Formula, Case, Method, Remark, Lattice parameter a [angstrom]
vacancy-compensated Ge-doped zinc-blende GaN (Ge on 12.5% and vacancies on 4.17% of cation sites), "stress-free, one quasi-random Ga40Ge6N48 cell", DFT (PBEsol), not checked against measurements, 4.490